First-principles data

A neutral Zn-on-Ti antisite in ZnTiN2 (I-42d) (40-atom cell, from the pure elements) was studied in AM05 (remark: doubtful: it includes the strain energy of another functional's geometry), where its defect formation energy equals 6.79 eV.

Within r2SCAN+SOC, a neutral Zr vacancy (site 2 of 2) in Hf4Zr2C3N3 (Pmm2) (24-atom cell, from the pure elements) (remark: doubtful: it includes the strain energy of another functional's geometry) is found to have a defect formation energy of 4.50 eV.

Within MACE-MPA-0 (machine-learned potential), neutral antisite aluminum on the phosphorus sublattice in B8 AlP (P-rich case, periodic cell with 72 atoms) is found to have a defect formation energy of 2.54 eV.

Neutral antisite sulfur on the platinum sublattice (next to 3 S, 1 Se and 2 Te) in Pt2S2SeTe (Cm, No. 8) (vs. pure elements, 36 atoms/cell) was studied in MACE-MPA-0 (machine-learned potential) (remark: doubtful: it includes the strain energy of another functional's geometry), where its defect formation energy equals 2.15 eV.

Within DFT (PBEsol), a neutral sulfur-site vacancy (next to 3 Ag and 1 Nb) in Ag6TaNbS8 (P-4m2, No. 115) (vs. pure elements, 32 atoms/cell) is found to have a defect formation energy of 2.72 eV.

Within DFT (r2SCAN), a neutral Ga-on-As antisite in chalcopyrite GaAlAs2 (I-42d) (40-atom cell, from the pure elements) is found to have a defect formation energy of 2.99 eV.

A neutral cobalt-site vacancy (next to 6 Co and 6 Ni) in Co7Ni2 (P-31m, No. 162) (Ni-rich case, periodic cell with 27 atoms) was studied in r2SCAN+rVV10, where its defect formation energy equals 2.06 eV.

A neutral Mg vacancy in MgGa2 (Fd-3m) (48-atom cell, Ga-rich) was studied in hybrid DFT (HSE06) (remark: doubtful: it includes the strain energy of another functional's geometry), where its defect formation energy equals 0.45 eV.

Neutral antisite hafnium on the yttrium sublattice in YHfCo4 (F-43m, No. 216) (vs. pure elements, 24 atoms/cell) was studied in PET-OMat-S (machine-learned potential), where its defect formation energy equals -0.90 eV.

Within DFT (r2SCAN), neutral antisite palladium on the zinc sublattice (14-fold site) in Pd4Zn2GaSn (P4/mmm, No. 123) (vs. pure elements, 32 atoms/cell) is found to have a defect formation energy of -0.45 eV.

A neutral antimony-site vacancy (3-fold site) in InSb2Se3 (P-3m1, No. 164) (vs. pure elements, 48 atoms/cell) was studied in r2SCAN+D3(BJ), where its defect formation energy equals 1.78 eV.

Within r2SCAN+rVV10, a neutral sulfur-site vacancy (site 1 of 3) in Zn8S3Se5 (R3m, No. 160) (vs. pure elements, 48 atoms/cell) (remark: doubtful: it includes the strain energy of another functional's geometry) is found to have a defect formation energy of 4.39 eV.

Neutral antisite tantalum on the iron sublattice in Ta6VFe (I4/mmm, No. 139) (vs. pure elements, 32 atoms/cell) was studied in MS1 (remark: doubtful: it includes the strain energy of another functional's geometry), where its defect formation energy equals 0.48 eV.

Within DFT (PBEsol), neutral antisite zirconium on the titanium sublattice in Zr2TiGeO8 (C222, No. 21) (vs. pure elements, 48 atoms/cell) is found to have a defect formation energy of -0.93 eV.

A neutral Ba-on-Pb antisite in BaPbCl4 (P4/mmm) (24-atom cell, from the pure elements) was studied in PET-OMat-S (machine-learned potential), where its defect formation energy equals -4.22 eV.

Within r2SCAN+SOC, a neutral Al-on-C antisite (next to 6 Ti) in HfTi4Al2C3 (R-3m) (40-atom cell, from the pure elements) (remark: doubtful: it includes the strain energy of another functional's geometry) is found to have a defect formation energy of 5.91 eV.

Within DFT (r2SCAN), a neutral scandium-site vacancy in scheelite ScVO4 (vs. pure elements, 24 atoms/cell) is found to have a defect formation energy of 14.73 eV.

A neutral palladium-site vacancy in VPt6Pd (P4/mmm, No. 123) (vs. pure elements, 32 atoms/cell) was studied in PET-OMat-S (machine-learned potential), where its defect formation energy equals 0.90 eV.

Neutral antisite tellurium on the bromine sublattice in Tl5Te2Br (I4/mcm, No. 140) (vs. pure elements, 32 atoms/cell) was studied in hybrid DFT (HSE06) (remark: doubtful: it includes the strain energy of another functional's geometry), where its defect formation energy equals 1.54 eV.

A neutral Bi vacancy (site 1 of 3) in Bi5S7 (C2/m) (36-atom cell, Bi-rich) was studied in r2SCAN+rVV10, where its defect formation energy equals -1.07 eV.

A neutral hydrogen interstitial defect in Ag2SnGeBr6 (R3, No. 146) (vs. pure elements, 40 atoms/cell) was studied in hybrid DFT (HSE06) (remark: doubtful: it includes the strain energy of another functional's geometry), where its defect formation energy equals 1.76 eV.

A neutral silicon-site vacancy in CaPt3Si (I4mm, No. 107) (vs. pure elements, 25 atoms/cell) was studied in DFT (PBEsol), where its defect formation energy equals 3.79 eV.

A neutral zirconium-site vacancy (site 2 of 2) in Zr2TiRuN4 (P21/m, No. 11) (vs. pure elements, 32 atoms/cell) was studied in hybrid DFT (HSE06) (remark: doubtful: it includes the strain energy of another functional's geometry), where its defect formation energy equals 3.73 eV.

Within r2SCAN+SOC, a neutral N interstitial in Mg7In (C2/m) (32-atom cell, Mg-rich) (remark: doubtful: it includes the strain energy of another functional's geometry) is found to have a defect formation energy of -0.78 eV.

Within PET-MAD-S 1.6 (machine-learned potential), a neutral tellurium-site vacancy (site 2 of 4) in TiMo3Te8 (Pmm2, No. 25) (vs. pure elements, 24 atoms/cell) (remark: doubtful: it includes the strain energy of another functional's geometry) is found to have a defect formation energy of 2.91 eV.

A neutral niobium-site vacancy (site 1 of 2) in TaNb3Mo4 (Pmmm, No. 47) (vs. pure elements, 32 atoms/cell) was studied in DFT (PBEsol), where its defect formation energy equals 4.75 eV.

Within PET-OMAD-S (machine-learned potential), neutral antisite mercury on the tellurium sublattice (next to 3 Cd and 1 Zn) in Cd4HgZnTe6 (R3, No. 146) (vs. pure elements, 24 atoms/cell) is found to have a defect formation energy of 2.35 eV.

Within DFT (r2SCAN), a neutral bismuth-site vacancy in NiBiAsO5 (P-1, No. 2) (vs. pure elements, 32 atoms/cell) is found to have a defect formation energy of 5.59 eV.

Within DFT (r2SCAN), a neutral boron interstitial defect in Mg2YAg (Cmcm, No. 63) (vs. pure elements, 32 atoms/cell) is found to have a defect formation energy of 0.98 eV.

A neutral selenium-site vacancy in Zn6S3Se2Te (C222, No. 21) (vs. pure elements, 24 atoms/cell) was studied in DFT (PBEsol), where its defect formation energy equals 3.50 eV.

A neutral Pd interstitial in Pd13Tl9 (P-3m1) (44-atom cell, Tl-rich) was studied in DFT (r2SCAN), where its defect formation energy equals 1.23 eV.

A neutral Sr interstitial in Sr4RuGaO8 (Cmmm) (28-atom cell, from the pure elements) was studied in hybrid DFT (HSE06) (remark: not the ground state; doubtful: it includes the strain energy of another functional's geometry), where its defect formation energy equals 1.12 eV.